First-principles data

Task: estimate the PET-OMAD-S (machine-learned potential) result for Sn2AlIn (P4/mmm) (remark: doubtful: it relaxed to a cell whose proportions differ from the given one's by over 8%).
Answer: ΔEf 0.06 eV per atom

Task: estimate the SCAN result for CdBaSe2 (P63/mmc).
Answer: ΔEf -1.37 eV per atom

Task: estimate the hybrid DFT (HSE06) result for LaBaO (P4/nmm).
Answer: ΔEf -1.91 eV per atom

Q: What does MACE-MPA-0 (machine-learned potential) give for BiSeO (I4/mmm)?
A: The ΔEf is -0.89 eV per atom.

Task: estimate the r2SCAN+rVV10 result for Ti2Pt2Cu2InAl (P-4m2).
Answer: ΔEf -0.66 eV per atom

Task: estimate the DFT (r2SCAN) result for Cu2NiAg (Pmm2).
Answer: ΔEf 0.15 eV per atom

Task: estimate the rVV10 result for alpha-Bi2SeO5.
Answer: ΔEf -1.27 eV per atom
In experiments on it, the formation enthalpy is -902.5 kJ/mol (polycrystal, 298.15 K, solution calorimetry).

Task: estimate the vdW-DF3-opt2 result for Zn2ScBaGe2 (P-3m1) (remark: doubtful: it includes the strain energy of another functional's geometry).
Answer: ΔEf -0.55 eV per atom

Q: What does DFT (PBEsol) give for CdSc2Si2 (P4/mbm)?
A: The ΔEf is -0.69 eV per atom.

Task: estimate the MACE-MPA-0 (machine-learned potential) result for Sr2Mg2HfScPt4 (C222).
Answer: ΔEf -0.88 eV per atom

Q: What does hybrid DFT (HSE06) give for PbZn2O4 (Cmmm)?
A: The ΔEf is -1.20 eV per atom.

Task: estimate the TM result for InPS2Se2 (C2).
Answer: ΔEf -0.36 eV per atom

Q: What does hybrid DFT (HSE06) give for WTaAs2 (Imm2) (remark: doubtful: it includes the strain energy of another functional's geometry)?
A: The ΔEf is -0.32 eV per atom.

Q: What does DFT (r2SCAN) give for Ag2KCsTe2 (P-3m1)?
A: The ΔEf is -0.78 eV per atom.

Task: estimate the r2SCAN-L result for IrPSe (Pmn21).
Answer: ΔEf -0.63 eV per atom

Task: estimate the PET-OMAD-S+D3(BJ) (machine-learned potential) result for SnCl3 (R-3).
Answer: ΔEf -0.95 eV per atom

Task: estimate the MS1 result for CoIn2 (P4/mmm).
Answer: ΔEf 0.02 eV per atom

Q: What does DFT (r2SCAN) give for Ag3CoC6N6 (P-31m)?
A: The ΔEf is 0.32 eV per atom.

Task: estimate the HSE06+D3(BJ) result for Pt3STe4Se (R3).
Answer: ΔEf -0.47 eV per atom

Q: What does r2SCAN-L give for Al3PtTa2 (P3m1)?
A: The ΔEf is -0.24 eV per atom.

Task: estimate the MS-B86bl result for AlZnZr2 (Pmmm).
Answer: ΔEf -0.37 eV per atom

Task: estimate the hybrid DFT (HSE06) result for Sr6Bi3IBr2 (C2/m).
Answer: ΔEf -1.49 eV per atom

Task: estimate the TM result for W3MoS12 (P4) (remark: doubtful: it includes the strain energy of another functional's geometry).
Answer: ΔEf -0.31 eV per atom

Task: estimate the DFT (PBEsol) result for MgBa2H6 (P-3m1).
Answer: ΔEf -0.52 eV per atom

Q: What does DFT (PBEsol) give for SnCaN2 (I-42d)?
A: The ΔEf is -0.51 eV per atom.

Task: estimate the PET-MAD-S 1.6 (machine-learned potential) result for YCaSeS (R3m).
Answer: ΔEf -2.24 eV per atom

Q: What does MS-B86bl give for AcSr2NaSe4 (P2/m)?
A: The ΔEf is -1.92 eV per atom.

Q: What does DFT (r2SCAN) give for IrLiTe2 (P-3m1)?
A: The ΔEf is -0.60 eV per atom.

Q: What does vdW-DF2 give for InYNa2O4 (P2/m)?
A: The ΔEf is -2.51 eV per atom.

Task: estimate the hybrid DFT (HSE06) result for GaBa2O3Br (P4/nmm) (remark: doubtful: it includes the strain energy of another functional's geometry).
Answer: ΔEf -2.41 eV per atom

Q: What does r2SCAN+SOC give for V3WSi2 (Fmm2)?
A: The ΔEf is -0.40 eV per atom.

Task: estimate the DFT (r2SCAN) result for Mg3HgTeSe3 (R3m).
Answer: ΔEf -1.06 eV per atom